{"compound": "orthorhombic HfScRu", "space_group": "Pmmm, No. 47", "system": "+1.5% uniaxial strain along [010]", "method": "DFT-r2SCAN", "maximum first-shell bond length around scandium [Å]": 3.252, "mean transverse strain ε_trans [%]": -0.498}
{"compound": "orthorhombic Sc4SnSe3", "space_group": "Cmmm, No. 65", "system": "-0.75% biaxial strain in the (010) plane", "method": "DFT-r2SCAN", "maximum first-shell bond length around scandium [Å]": 2.820, "ε_⊥ (normal to the (010) plane) [%]": 0.219}
{"compound": "orthorhombic scandium(III) sulfide (Sc2S3)", "space_group": "Fddd, No. 70", "method": "DFT-HSE06", "maximum first-shell bond length around scandium [Å]": 2.611}
{"compound": "Sc4TeS2", "space_group": "Cmcm", "system": "+0.5% biaxial strain in the (010) plane", "method": "DFT-r2SCAN", "maximum first-shell bond length around scandium [Å]": 2.604, "ε_⊥ (normal to the (010) plane) [%]": -0.591}
{"compound": "orthorhombic ScNi2Pt2Au", "space_group": "Imm2, No. 44", "system": "+0.8% biaxial strain in the (001) plane", "method": "DFT-r2SCAN", "maximum first-shell bond length around scandium [Å]": 3.141, "ε_⊥ (normal to the (001) plane) [%]": -0.820}
{"compound": "Y6ScInN8", "space_group": "P2/m", "system": "-0.5% biaxial strain in the (100) plane", "method": "DFT-r2SCAN", "maximum first-shell bond length around scandium [Å]": 2.361, "ε_⊥ (normal to the (100) plane) [%]": 0.324}
{"compound": "orthorhombic Sc4Te3Se", "space_group": "Cmmm, No. 65", "method": "DFT-r2SCAN", "maximum first-shell bond length around scandium [Å]": 3.138}
{"compound": "orthorhombic ScGeTe4", "space_group": "Cmc21, No. 36", "system": "at 6 GPa", "method": "r²SCAN+rVV10", "maximum first-shell bond length around scandium [Å]": 3.011, "ΔV/V_0 [%]": -13.42}